First-principles data

Compound	Space group	System	Theory	Remark	Atomic volume [Å3/atom]
ordered Al₀.₅Ga₀.₅P	P4̄m2	4 + 4 superlattice	PET-OMat-S+D3(BJ) (machine-learned potential)	-	20.2
AgGa₂Ge	P4/mmm	-	OFR2	doubtful: it relaxed to a cell whose proportions differ from the given one's by over 8%	17.6
BeMn₃S₄	Cm	-	DFT-PBEsol	-	17.7
PtTe₅	P2/m	-	DFT-HSE06	-	29.6
HfNb₂Mo₃N₆	P312	-	DFT-PBEsol	-	10.3
InAl₂N₃	Cmc2₁	-	PET-OMAD-S (machine-learned potential)	-	11.9
delafossite PdCoO₂	-	at 5 GPa	SevenNet-l3i5 (machine-learned potential)	-	11.1
ordered Sn₀.₅Ge₀.₅	C2/m	at 8 GPa	DFT-PBEsol	-	25.4
silicon tetrachloride	I4̄3m	-	rev-vdW-DF2	doubtful: two programs disagree under rev-vdW-DF2	32.9
HgSc₄As₄Se	R3m	+1.5% uniaxial strain along [11-20]	DFT-HSE06	-	28.6
KSnFI2	P21/m	+3% biaxial strain in the (001) plane	rVV10	-	32.8
ordered Ba₀.₅Sr₀.₅ZnO₂	Pmn2₁	-	SevenNet-0+D3(BJ) (machine-learned potential)	-	14.9